Computed values

PBEsol run on Ga2NSb [Pmc21], -2.4% uniaxial strain along [100] finished: density of states within about 0.2 eV of the Fermi level = 0.259 states/eV per atom, energy relative to the unstrained cell = 2.886 meV/atom, uniaxial stress, positive in tension = -1.750 GPa
LDA (VWN) run on trigonal CoAuIn3 [P3m1, trigonal] finished: density of states within about 0.2 eV of the Fermi level = 0.357 states/eV per atom
r2SCAN+SOC run on Hf4AsN2S [P-6m2] finished: density of states within about 0.2 eV of the Fermi level = 0.354 states/eV per atom
r2SCAN run on cubic HfRuSn [F-43m, cubic] finished: density of states within about 0.2 eV of the Fermi level = 1.351 states/eV per atom, mean Fermi velocity = 3.100 10⁵ m/s, Drude plasma energy (mean over directions) = 4.542 eV, resistivity times mean free path, ρλ (mean over directions) = 8.887 10⁻¹⁶ Ω m²
SCAN run on TiP-type ZrAs finished: density of states within about 0.2 eV of the Fermi level = 0.308 states/eV per atom
HSE06 run on orthorhombic Sc2NiAs [Amm2, orthorhombic] finished: density of states within about 0.2 eV of the Fermi level = 0.366 states/eV per atom, mean Fermi velocity = 4.122 10⁵ m/s
mBEEF run on rhombohedral Ca2Rh3As [R-3m, rhombohedral], +0.5% biaxial strain in the (0001) plane finished: density of states within about 0.2 eV of the Fermi level = 0.481 states/eV per atom, energy relative to the unstrained cell = 0.428 meV/atom, mean in-plane stress, positive in tension = 1.057 GPa
r2SCAN run on BePbSb2 [I-42d], +2% biaxial strain in the (100) plane, other dimensions held finished: density of states within about 0.2 eV of the Fermi level = 0.100 states/eV per atom, energy relative to the unstrained cell = 7.409 meV/atom, mean in-plane stress, positive in tension = 1.932 GPa